Simulation summary

We ran Stillinger-Weber (force field) on Zn5Se2Te3 in I-4m2 and found that its elastic constant C44 is 33.50 GPa, its Poisson's ratio (Hill average) is 0.318, its longitudinal speed of sound in a polycrystal is 4.447 km/s, its transverse speed of sound in a polycrystal is 2.296 km/s and its elastic Debye temperature is 257.8 K.
When Nb4V2C3 in #164 is calculated with PET-OMAD-S (machine-learned potential) (remark: doubtful: the cell is unstable against strain in DFT), the elastic constant C44 is 31.43 GPa, the Poisson's ratio (Hill average) is 0.377, the longitudinal speed of sound in a polycrystal is 6.019 km/s, the transverse speed of sound in a polycrystal is 2.674 km/s and the elastic Debye temperature is 384.4 K.
When Ru3Ti2Hf in #123 is calculated with PET-OMAD-S (machine-learned potential), the elastic constant C44 is 78.08 GPa, the Poisson's ratio (Hill average) is 0.290, the longitudinal speed of sound in a polycrystal is 5.575 km/s, the transverse speed of sound in a polycrystal is 3.030 km/s and the elastic Debye temperature is 408.8 K.
When Al2Ga3As2Sb3 in #160 is calculated with SevenNet-0 (machine-learned potential), the elastic constant C44 is 17.34 GPa, the Poisson's ratio (Hill average) is 0.323, the Vickers hardness (empirical estimate) is 2.951 GPa, the longitudinal speed of sound in a polycrystal is 3.969 km/s, the transverse speed of sound in a polycrystal is 2.030 km/s and the elastic Debye temperature is 225.0 K.
We ran PET-OMat-S (machine-learned potential) on Mn2OSe in #122 (remark: not the ground state) and found that its elastic constant C44 is 32.26 GPa, its Poisson's ratio (Hill average) is 0.401, its longitudinal speed of sound in a polycrystal is 4.557 km/s, its transverse speed of sound in a polycrystal is 1.851 km/s and its elastic Debye temperature is 231.8 K.
We ran PET-OMAD-S (machine-learned potential) on NbWSi2 in #99 and found that its elastic constant C44 is 112.6 GPa, its Poisson's ratio (Hill average) is 0.285, its longitudinal speed of sound in a polycrystal is 5.860 km/s, its transverse speed of sound in a polycrystal is 3.211 km/s and its elastic Debye temperature is 435.7 K.
We ran PET-MAD-S 1.6 (machine-learned potential) on AuNaTe in #186 (remark: doubtful) and found that its elastic constant C44 is 5.16 GPa, its Poisson's ratio (Hill average) is 0.352, its longitudinal speed of sound in a polycrystal is 2.640 km/s, its transverse speed of sound in a polycrystal is 1.261 km/s and its elastic Debye temperature is 141.1 K.
We ran GFN1-xTB (tight binding) on Pb5CdSe3Te3 in P3m1 and found that its elastic constant C44 is 37.00 GPa, its Poisson's ratio (Hill average) is 0.350, its longitudinal speed of sound in a polycrystal is 3.499 km/s, its transverse speed of sound in a polycrystal is 1.679 km/s and its elastic Debye temperature is 185.3 K.